Within HSE06 hybrid DFT, ordered CdTe0.5S0.25Se0.25 (Cm) is found to have an E_mix (ref. Cd4S3Se and Cd4Te3Se, both Cm) of 20.57 meV/atom.